When K₂LaTh₅O₁₁N(102) [P2₁/m] is calculated with HSE06, as a correction to r2SCAN (remark: a learned potential puts a cut that couldn't be used 0.11 J/m² lower), the E_vac − EC (HSE06) is 0.76 eV and the HSE06 ionization potential of the most stable surface is 4.70 eV.
When the (10-10) surface of LaO(NO3) [P-62m] is calculated with HSE06, as a correction to r2SCAN, the E_vac − EC (HSE06) is 4.23 eV.
We ran HSE06, as a correction to r2SCAN on the (001) surface of RaBa3SrO(O2)4 [I4mm] and found that its E_vac − EC (HSE06) is 1.79 eV.
We ran HSE06, as a correction to r2SCAN on monazite-type LaAsO₄(011) and found that its E_vac − EC (HSE06) is 2.06 eV and its IP (HSE06) is 8.47 eV.
We ran HSE06, with the vacuum from r2SCAN on the (01-11) surface of Dy2O2(CN2) [P-3m1] (remark: 4f levels left out) and found that its E_vac − EC (HSE06) is 1.24 eV and its HSE06 ionization potential of the most stable surface is 6.43 eV.
When K₃Dy(AsO₄)₂(0001) [P-3m1] is calculated with HSE06, as a correction to r2SCAN (remark: the crystal distorts in a learned potential; 4f levels left out), the E_vac − EC (HSE06) is 1.38 eV and the HSE06 ionization potential of the most stable surface is 7.13 eV.